Calculated properties

Calculations on an O atom (bonded to 1 Ga and 2 Zn; 2.85 Å from the defect) at an O vacancy holding one H (charge +1; as H on metal; the missing O was bonded to 2 Ga and 1 Zn; nearest metals Ga at 1.8 Å, Zn at 2.0 Å, Ga at 2.8 Å, In at 2.9 Å and In at 3.4 Å) in InGaZnO4 in the amorphous state with LAK on r2SCAN geometries (remark: such values missed their lab check; a learned potential made the glass; includes a lasting rearrangement of the glass; the sign means little, as η is near 1) yield a quadrupole coupling C_Q of ¹⁷O of 2.90 MHz.